We ran DFT-PBEsol on RuAl5 (space group P-3m1) and found that its near-Fermi-level density of states (DOS, window half-width ≈ 0.2 eV) is 0.454 states/eV per atom, its shear modulus (VRH average) is 54.62 GPa, its Hill-averaged Young's modulus is 139.9 GPa, its elastic constant C11 is 192.0 GPa, its elastic constant C12 is 61.30 GPa and its elastic constant C13 is 65.22 GPa. We ran DFT-HSE06 on tetragonal Ta5NbC4 (space group P4/m) (P = 6 GPa) (remark: without LO-TO splitting) and found that its highest Γ-point phonon frequency is 594 cm-1. When BaSrCaWO6 (space group Cm) is calculated with DFT-r2SCAN, the density is 6.293 g/cm3, the average nearest-neighbor distance is 2.096 angstrom, the lattice constant a is 10.12 angstrom, the b lattice parameter is 5.870 angstrom, the c lattice constant is 5.920 angstrom and the angle between the a and c axes of the conventional cell is 125.2 deg. When rhombohedral Cd3ZnSeTe3 (space group R3m) is calculated with DFT-HSE06, the computed direct band gap is 1.270 eV. We ran vdW-DF3-opt1 on cubic YScCuAg (space group F-43m) and found that its min. optical phonon freq. at Γ (imag. as negative) is 72.57 cm-1. We ran DFT-PBEsol on tetragonal AlHf4N4 (space group I4/m) and found that its elastic constant C33 is 537.3 GPa, its elastic constant C44 is 102.8 GPa, its Voigt-Reuss-Hill Poisson ratio ν_VRH is 0.303, its aggregate compressional wave velocity VP is 5.300 km s⁻¹, its transverse elastic wave velocity in the polycrystal is 2.817 km s⁻¹ and its Debye temperature (elastic) is 408.2 K. We ran PET-OMAD-S (machine-learned potential) on tetragonal VTaSi (space group P4/nmm) and found that its V/N is 15 Å³ per atom. We ran PET-OMat-S (machine-learned potential) on orthorhombic Sr2Ag (space group Pnnm) (P = 2 GPa) and found that its V/N is 40 Å³ per atom. We ran DFT-r2SCAN on AsO2 (space group C2/c) and found that its density is 5.669 g/cm3, its average nearest-neighbor distance is 1.829 angstrom, its lattice constant a is 11.40 angstrom, its b lattice parameter is 4.487 angstrom, its c lattice constant is 5.030 angstrom and its angle between the a and c axes of the conventional cell is 103.1 deg. When monoclinic AgCuCdGeSe2S2 (space group C2) is calculated with DFT-r2SCAN, the heat of formation is -0.4 eV per atom. When trigonal Sb2AlNAs2 (space group P3m1) is calculated with DFT-PBEsol, the min. optical phonon freq. at Γ (imag. as negative) is 18.23 cm-1. We ran BLYP on rhombohedral La6MoS12 (space group R-3) (remark: doubtful: it includes the strain energy of another functional's geometry) and found that its heat of formation is -1.8 eV per atom. We ran DFT-PBEsol on monoclinic InGa3SbAs3 (space group Pm) and found that its heat of formation is -0.2 eV per atom. When scheelite LuNbO4 is calculated with DFT-r2SCAN, the hole effective mass (harmonic mean over directions) is 2.060 m_e. We ran PET-OMat-S (machine-learned potential) on trigonal In4Al2PSb5 (space group P3m1) (-1.5% biaxial strain parallel to (0001)) and found that its V/N is 32 Å³ per atom. We ran WC on monoclinic KRbLaYTe4 (space group P2/m) and found that its computed band gap is 1.4 eV. We ran SCAN+rVV10 on YHBrI (space group P63mc) (at 1 GPa) and found that its computed direct band gap is 3.690 eV. When ZrAuCu (space group P-6m2) is calculated with MS-PBEl, the computed band gap is 0.0 eV. We ran HISS on rhombohedral In4Ga3Sb7 (space group R3m) and found that its computed direct band gap is 0.370 eV. When tetragonal MgZr2Ge (space group P4/mmm) is calculated with PET-MAD-S 1.6 (machine-learned potential), the shear modulus (VRH average) is 39.54 GPa, the Hill-averaged Young's modulus is 103.1 GPa, the elastic constant C11 is 117.1 GPa, the elastic constant C12 is 87.67 GPa, the elastic constant C13 is 62.31 GPa and the elastic constant C33 is 130.4 GPa. We ran HISS+SOC on tetragonal Ru2AuGa4 (space group I4/mmm) and found that its V/N is 15 Å³ per atom. When cubic Co4FeNi3 (space group Im-3m) is calculated with DFT-r2SCAN, the density is 8.820 g/cm3, the average nearest-neighbor distance is 2.427 angstrom, the lattice constant a is 5.605 angstrom and the mean bond length between the Ni site and its 8 nearest neighbours is 2.427 angstrom. When orthorhombic Ba2La2AgAuSe2Te4 (space group Amm2) is calculated with DFT-r2SCAN, the hole effective mass (harmonic mean over directions) is 0.357 m_e. When rutile MgF2 is calculated with MN15-L, the computed band gap is 8.1 eV. Measurements on it find a band gap of 12.0 eV. We ran DFT-r2SCAN on tetragonal Li2Ca4PNSe2 (space group I4/mmm) and found that its heat of formation is -1.4 eV per atom. When trigonal In2AlSbAs2 (space group P3m1) is calculated with PET-MAD-S 1.6 (machine-learned potential), the heat of formation is -0.3 eV per atom. We ran WC on orthorhombic V7Al (space group Cmmm) and found that its near-Fermi-level density of states (DOS, window half-width ≈ 0.2 eV) is 1.250 states/eV per atom. When trigonal CsAgSiF6 (space group P312) is calculated with PET-MAD-S 1.6 (machine-learned potential), the V/N is 19 Å³ per atom. When monoclinic Cs2SrMg2S4 (space group C2/m) is calculated with DFT-r2SCAN, the static εr is 8. We ran DFT-r2SCAN on tetragonal Cu3Zn (space group P4/mmm) and found that its heat of formation is 0.0 eV per atom. Experimentally, Cu3Zn (phase not stated) has a formation enthalpy of -30.1 kJ/mol (298 K). We ran r2SCAN+D4 on tetragonal HgMg4S5 (space group I-4m2) and found that its electron effective mass m* is 0.32 m_e. We ran PET-MAD-S 1.6 (machine-learned potential) on rhombohedral CaSrNF (space group R3m) and found that its elastic constant C11 is 115.6 GPa, its elastic constant C12 is 29.35 GPa, its elastic constant C13 is 9.98 GPa, its elastic constant C33 is 130.5 GPa and its elastic constant C44 is -58.63 GPa.